Simulation summary

compound  space group  case  method  remark  result
VZnO3(010) surface  Cmcm, orthorhombic  20.3 Å film  LDA  doubtful: it includes the strain energy of another functional's geometry  specific surface energy 0.9 J/m²
SnInAg2Ba  Imm2, orthorhombic  -  PET-MAD-S 1.6 (machine-learned potential)  -  lowest Γ-point phonon frequency excluding acoustic modes (imaginary reported as negative) 43.79 cm⁻¹
Al2VTi(100) surface  I4/mmm, tetragonal  7.7 Å film  r2SCAN  -  specific surface energy 1.9 J/m²
Ta2MoRh9  P4/mmm  neutral Rh vacancy (site 2 of 4), 48-atom cell  HSE06  -  DOS near E_F (about ±0.4 eV) 0.429 states/eV per atom
CoYGe2  Cmcm, orthorhombic  -  LDA  doubtful: it includes the strain energy of another functional's geometry  E_form -0.7 eV atom⁻¹
CoNi2Si3  P21/m  -  HSEsol  -  DOS near E_F (about ±0.4 eV) 0.150 states/eV per atom
Y3Sc3In2N8  Pm  Ge substituting for In (site 1 of 2), 1 in 4  HSE06  doubtful: it includes the strain energy of another functional's geometry  energy of substitution 1.3 eV
ZrCu2Sn  P63/mmc  neutral Cu-on-Sn antisite, 32-atom cell, from the pure elements  r2SCAN  -  E_f 0.4 eV
Sc2C (discandium carbide)  P-3m1, trigonal  Fe_Sc, 1 in 18  HSE06  doubtful: the cells may be in different spin or electronic states, so their differences needn't come from the stated change  energy of substitution 1.4 eV
RuLa3Te2  I4/mmm, tetragonal  K_La (6-fold site), 1 in 15  r2SCAN  -  energy of substitution 1.6 eV
ZnHgS2  Pmn21, orthorhombic  -  PET-MAD-S 1.6 (machine-learned potential)  without LO-TO splitting  highest optical phonon frequency at Γ 316 cm⁻¹
AlBiO3  P4mm, tetragonal  -  HSE06  -  computed width of the largest electronic gap close to E_F 2.945 eV; computed energy gap between occupied and unoccupied states 2.945 eV
Zn3Mg2S4Se  I-4m2, tetragonal  -  PET-MAD-S 1.6 (machine-learned potential)  -  bulk modulus K 65 GPa
Y5Ge3  P63/mcm, hexagonal  Zr_Y (8-fold site), 1 in 20  r2SCAN  -  lattice constant a 8.478 Å; length of lattice vector c 6.390 Å; avg. dopant–NN distance (8 neighbors) 3.033 Å; atomic volume change ΔΩ/Ω_0 -1.248 %
Ir2NiCu2Al3  Cmm2  neutral Ir-on-Cu antisite, 32-atom cell  HSEsol  -  DOS near E_F (about ±0.4 eV) 0.333 states/eV per atom
CdPb4STe4  C2/m, monoclinic  neutral Te_Pb (next to 3 S and 3 Te), 30-atom cell, from the pure elements  MACE-MPA-0 (machine-learned potential)  -  E_f 1.6 eV
Cu8Pt(001) surface  I4/mmm, tetragonal  3.6 Å film  PBEsol  -  specific surface energy 1.9 J/m²
GeAs2Te4  R-3m, rhombohedral  -  LDA  -  computed width of the largest electronic gap close to E_F 0.271 eV; computed energy gap between occupied and unoccupied states 0.271 eV
Ta3SrO6  R3m, rhombohedral  W_Ta, 1 in 15  r2SCAN+SOC  -  energy of substitution 2.2 eV
LaS2 (lanthanum disulfide)  Pnma, orthorhombic  (100) face, 12.1 Å film  HSE06  -  computed E_g (direct) 1.868 eV
NiPd2Te4  C2/m, monoclinic  In_Pd, 1 in 8  PBEsol  -  energy of substitution 0.8 eV
BiSbSi3S9  P63, hexagonal  -  PET-MAD-S 1.6 (machine-learned potential)  -  θ_D^el 219.9 K
PtLaMg  P31m, trigonal  neutral N_i, 27-atom cell, from the pure elements  r2SCAN  -  E_f -1.2 eV
Al3AuRh2Zr3(10-10) surface  P-62m, hexagonal  12.5 Å film  WC  -  workfunction 3.6 eV